DFT results

compound; system; method; remark; result
the reaction SiBr3Cl* → SiBr3* + Cl* on Si-terminated C49-TiSi2(021) (axes a < c < b); -; rev-vdW-DF2; this method missed its lab check; "transition-state energy relative to the adsorbed reactant 0.51 eV; apparent activation energy relative to the gas-phase reactant 0.07 eV"
dissociation of gaseous CHF2CHF⁺ into CHF2CH and F⁺; parent molecule: 1,2,2-trifluoroethyl radical; ωB97M-V//ωB97X-D3(BJ); not checked against measurements; reaction energy for dissociation at 0 K 13.49 eV
a free-standing (100) film of 6 cation layers cut from polar orthorhombic (Pca21) HfO2; polar axis c, with 1 HF taken up on each face per 25 Å² cell; HSE06 on r2SCAN+rVV10 geometries; "not checked against measurements; sensitive to the arrangement of H; the k-mesh can miss a band edge"; average bulk-based EA of the two surfaces 2.70 eV
interstitial Sb in amorphous Al2O3; defect charge +2, E_F at mid-gap, mean over cells (lowest-energy site in each); r2SCAN meta-GGA; "not checked against measurements; a learned potential made the glass"; "heat of solution relative to bulk Sb 3.39 eV; incorporation energy relative to an isolated Sb atom 0.85 eV"
gas-phase reaction SiF(OMe)3 → Si(OMe)3 + F; -; a collision-limit estimate on r2SCAN-D4//PBE0-D3(BJ); not checked against measurements; "upper limit of log10 k∞ (k∞ in s⁻¹) at 200 °C -55.8; upper limit of log10 k∞ (k∞ in s⁻¹) at 300 °C -43.0; upper limit of log10 k∞ (k∞ in s⁻¹) at 400 °C -34.0"
Si (silicon); defect pair of a substitutional C atom and H in an interstitial position, q = 0, S = 1/2, approximately C_3v symmetry; r2SCAN on HSE06 geometries; -; "total spin population on the C atoms 0.07 electrons; total spin population on the H atoms 0.12 electrons; total spin population on the Si atoms 0.81 electrons"
wurtzite MgO with 6 Be for Mg in 16 formula units; one quasi-random realization, no residual stress; HSE06 on r2SCAN+rVV10 geometries; "not checked against measurements; the rock-salt cell is probably only metastable; the rock-salt cell is far from its ideal form; the wurtzite cell's phonons weren't tested"; energy relative to the rock-salt phase -89.1 meV per formula unit
dissociative ionization of gaseous Cr(CO)6 by electron impact to give Cr(CO)5 + CO⁺ + 2 e⁻; -; r2SCAN-D4//ωB97X-D3(BJ); -; thermochemical reaction threshold ΔE(0 K) 15.77 eV
O_Si defect 2.5 Å beneath the Ni/Si-terminated (111) surface of NiSi; c > a > b cell setting, O does not stay on the site when relaxed; RPBE on rescaled rev-vdW-DF2 geometries; "the same calculation in rev-vdW-DF2 missed its lab check on pure metals; a whole plane shifted sideways, so it may depend on the slab's size; metastable, as the impurity lies over 1 eV lower away from the site"; E_f(O_Si) referenced to H2O(g) − H2(g) and solid Si 3.14 eV
the Σ27 (115)[1-10] symmetric tilt grain boundary in rock-salt TaC; -; LAK + Landauer transport; the same calculation in r2SCAN missed its lab check on pure metals' clean boundaries; "RA product 1.96 fΩ m²; average electron reflection coefficient 66.7 %; ballistic Landauer conductance per unit area 0.3393 ×10¹⁵ S/m²"
decomposition of surface-bound Ru(cyclo-CH2CHCHCHCHCH)(C6H6) to adsorbed Ru(C6H6) and adsorbed cyclo-CH2CHCHCHCHCH on ruthenium (10-15); -; harmonic transition-state theory on RPBE//rev-vdW-DF2; -; "log10 of the forward rate constant in s⁻¹ at 200 °C 10.1; log10 of the forward rate constant in s⁻¹ at 300 °C 10.7; log10 of the forward rate constant in s⁻¹ at 400 °C 11.1; lg(k_rev/s⁻¹) at 300 °C, site-normalised, unit coverages 3.0"
anatase (titania); defect pair of a substitutional Al impurity at the Ti site and a substitutional N impurity at the O site, lowest-energy configuration for each charge state; HSE06 hybrid DFT; "an unsure charge correction; the supercell may bias an open shell's anisotropy; a charge isn't stable at this strain; not checked against measurements"; E_form(ε_biax = +2%) − E_form(ε_biax = 0), (001) plane, q = +1, E_F = E_V -44 meV
bare Cu(111) substrate; ordered monolayer of the alcohol C8H18O (R-OH → RO* + ½ H2, R = octyl), 4.55 × 10¹⁴ molecules/cm², 1 per cell; optB88-vdW on rev-vdW-DF2 geometries; "not checked against measurements; noisy by about 0.05 eV"; φ (uncoated substrate) 5.08 eV
a 5-layer stack of MoS2 in AbA BcB CaC BcB AbA stacking; sites lettered from the bottom, anions in capitals; r2SCAN+rVV10; -; "lattice const. (fixed to the 1L value) 3.171 angstrom; electrostatic potential offset between vacuum plateaus (top minus bottom) 0.0 mV; 2D sheet polarization normal to the plane (positive toward the top) 0.000 pC/m"
amorphous indium zinc oxide with an atomic In:Zn ratio of 1:2; "O atom (bonded to 2 In and 2 Zn; 3.30 Å from the defect) at interstitial H (charge -1; as a hydroxyl; nearest metals In at 2.6 Å, Zn at 2.7 Å, In at 2.8 Å, Zn at 2.8 Å and Zn at 2.9 Å)"; r2SCAN meta-GGA; "not checked against measurements; a learned potential made the glass; metals trap two of the electrons, and in HSE06 such forms are almost never as stable as charge +1; includes a lasting rearrangement of the glass; without the cell's charged background, about 0.2 eV higher per unit of positive charge; with the core hole its sign may differ"; "O 1s binding energy shift without final-state effects, relative to the O average in the defect-free film -0.20 eV; initial-state O 1s core-level shift (CLS) from the same atom's binding energy in the pristine structure -0.33 eV"
amorphous 1:1:4 indium-gallium-zinc oxide; "O atom (bonded to 1 In and 3 Zn; 3.07 Å from the defect) at an O vacancy holding one H (charge +1; as H on metal; the missing O was bonded to 4 Zn; nearest metals Zn at 1.9 Å, Zn at 2.1 Å, Zn at 2.4 Å, Zn at 2.8 Å and Zn at 2.9 Å)"; r2SCAN meta-GGA; "such values missed their lab check; a learned potential made the glass"; "C_Q(¹⁷O) -2.95 MHz; quadrupolar asymmetry 0.68"
otherwise uncovered silicon (001) surface with 2×1 periodicity; "reaction SiH2* → SiH* + H* (decomposition of an adsorbed fragment; the group's H moves to a surface Si atom that is two bonds from its site) bridging the two atoms of one dimer (Si and Ge), slab model with a 2.36 nm² lateral cell"; r2SCAN+rVV10; -; "transition-state interatomic distance of the H–Si bond made in the reaction 1.68 angstrom; transition-state interatomic distance of the Si–H bond broken in the reaction 2.00 angstrom; lower limit of the transition-state imaginary frequency 838 cm-1"
gaseous GaH2(CO); name: carbonyldihydridogallium; ωB97M-V//ωB97X-D3(BJ); not checked against measurements; EA (adiabatic) 1.14 eV
P21/c ZrO2 with 6.25% of the cations replaced by Si; fully relaxed Zr30Si2O64 supercell, one special quasi-random structure; DFT-LDA; -; "mean static relative permittivity at constant strain 18.5; smallest principal component of the clamped static dielectric tensor 16.0; intermediate principal clamped static permittivity ε^S 18.8; largest principal low-frequency dielectric constant, clamped (fixed strain) 20.6"
amorphous In-Ga-Zn oxide (In:Ga:Zn = 4:1:1); Ga atom (bonded to 5 O at 1.83 to 2.13 Å), defect-free, quenched sample 2; r2SCAN with semicore states; "such values missed their lab check; a learned potential made the glass"; NQCC C_Q for Ga-71 -27.1 MHz
gas-phase reaction BiMe2(iPr) → BiMe2 + iPr; -; r2SCAN-D4//PBE0-D3(BJ); not checked against measurements; bond strength as the dissociation enthalpy at T = 298 K 166.1 kJ/mol
Si3N4/GaN stack with interfaces on the polar GaN faces; "Si atom (bonded to 4 N at 1.71 to 1.77 Å; 5.1 Å into the amorphous Si3N4 from the interface at the N face (000-1) of GaN) in a stack"; r2SCAN ΔSCF on HSE06 geometries; "atoms' shifts narrowly missed their lab check; one small model of the interface; the frozen core made Si's shifts 12% too large in test molecules"; silicon 2p binding energy minus its average over the interior of the amorphous Si3N4 layer 0.01 eV
amorphous InGaZnO4 (cooled at 270 K/ps); "Zn atom (bonded to 4 O; 3.84 Å from the defect) at interstitial H (charge -1; as H on metal; nearest metals Zn at 1.7 Å, In at 2.0 Å, Zn at 2.1 Å, Ga at 2.7 Å and Ga at 3.4 Å)"; r2SCAN meta-GGA; "not checked against measurements; a learned potential made the glass; usually not the lowest form at this charge; without the cell's charged background, about 0.2 eV higher per unit of positive charge; with the core hole its sign may differ"; "Zn 1s binding energy shift without final-state effects, relative to the Zn average in the defect-free film 0.06 eV; initial-state Zn 1s core-level shift (CLS) from the same atom's binding energy in the pristine structure -0.03 eV"
monoclinic (P21/c) Hf0.5Zr0.5O2 with Sm on 12.5% of the cation sites and compensating vacancies on 3.12% of the O sites; stress-free, one quasi-random Hf14Zr14Sm4O62 cell; DFT-LDA; "not checked against measurements; the polar phase is strongly distorted"; total energy difference with respect to the polar Pca2_1 polymorph -5.8 meV per formula unit
intermediate in the aqueous cleavage of the Ge-Ge bond of Ge(GeH3)2(OH)-GeH3 (a cluster model of germanium) by HF2⁻; "3 further explicit waters, etchant at 1 mol/L, direct path with no adduct; at this point: with the bond broken and a new group on the center"; ωB97M-V/SMD//B3LYP-D4; -; "IAO atomic charge at the Ge centre 0.94 e; leaving Ge atom charge (IAO) -0.38 e; Wiberg bond order (WBO) of the new germanium–fluorine bond 0.56"
interstitial O in amorphous In-Ga-Zn oxide (In:Ga:Zn = 5:1:6); at a site where it rests at charge 0 as a peroxide ion, with O bonded to Zn at 2.05 Å, Zn at 2.16 Å, In at 2.22 Å, and O bonded to Zn at 1.94 Å, Zn at 2.24 Å, In at 2.32 Å, Zn at 2.46 Å; HSE06 (relaxed in HSE06); "a learned potential made the glass; not checked against measurements, and a related check on crystals missed; the RPA puts such levels lower in energy; one site in one model"; (0/2-) CTL below the CBM 0.73 eV
monoclinic zirconium oxide; defect pair of a substitutional C impurity at the O site and a substitutional Mg impurity at the Zr site, charge +4, at a 3-fold site of O, C1 symmetry, local vibrational mode: the highest of 3; r2SCAN meta-GGA; -; "fractional contribution of the defect's carbon atom to the kinetic energy of the mode 0.72; mode kinetic energy fraction on O at 1.26 Å from the defect's C 0.18; mode kinetic energy fraction on O at 1.27 Å from the defect's C 0.09"
single gas-phase pair of neutral Co and Hf atoms; lowest electronic state found, head-on collision, vs. center-of-mass energy; scalar-relativistic MP2; "not checked against measurements; lacks spin-orbit coupling, which matters here; less sure, as one determinant describes the pair poorly"; distance of closest approach r_0 at E = 100 eV 1.030 angstrom
gaseous CoCp(CO)(NH3); -; PBE0-D3(BJ); a ground state's spin is unsure; "dipole moment μ 4.83 D; HOMO level -4.84 eV; computed HOMO-LUMO energy gap 3.96 eV; zero point energy 338.5 kJ/mol; S°_298 441 J/(mol K); harmonic wavenumber of the most intense infrared absorption 2075 cm-1"
polar o-HfO2 with 12.5% of the cations replaced by Al, placed by filling adjacent cation planes normal to its b axis in turn, and 3.12% of the O sites vacant for compensation; unclamped Hf28Al4O62 supercell, homogeneous polarization inversion that interconverts the polar and nonpolar layers; r2SCAN+rVV10; includes an atom's hop to another site; "average relative displacement of anions and cations on polarization reversal 0.558 angstrom; effective anion charge averaged over the switching path -1.97 e"
amorphous indium zinc oxide with an atomic In:Zn ratio of 1:3; "O atom (bonded to 1 In and 3 Zn; 2.49 Å from the defect) at interstitial H (charge -1; as H on metal; nearest metals Zn at 1.6 Å, Zn at 1.8 Å, In at 2.2 Å, Zn at 2.6 Å and Zn at 3.4 Å)"; r2SCAN meta-GGA; "not checked against measurements; a learned potential made the glass; usually not the lowest form at this charge; includes a lasting rearrangement of the glass; without the cell's charged background, about 0.2 eV higher per unit of positive charge; with the core hole its sign may differ"; "O 1s binding energy shift without final-state effects, relative to the O average in the defect-free film -0.05 eV; initial-state O 1s core-level shift (CLS) from the same atom's binding energy in the pristine structure -0.17 eV"
a-SiO2 slab with 4.1 surface OH per nm²; "reaction O-H* + AlMe2(OiPr) → O-AlMe(OiPr)* + CH4 (AlMe2(OiPr) = isopropoxodimethylaluminium) at a full inhibitor layer of (dimethylamino)trimethylsilane (bound by SiMe3(NMe2) + H* → SiC3H9* + C2H7N; 2.8 per nm²), supercell area 1.45 nm², p_gas = 10 Pa"; transition-state theory on optB88-vdW//r2SCAN+rVV10; "not checked against measurements; one patch of a glass that a learned potential made; the slab has a lower form; with estimated vibrations"; "common logarithm of the net per-site reaction rate in s⁻¹ at 150 °C, competition from other reactions ignored -6.5; common logarithm of the net per-site reaction rate in s⁻¹ at 250 °C, competition from other reactions ignored -6.0; common logarithm of the net per-site reaction rate in s⁻¹ at 350 °C, competition from other reactions ignored -5.7"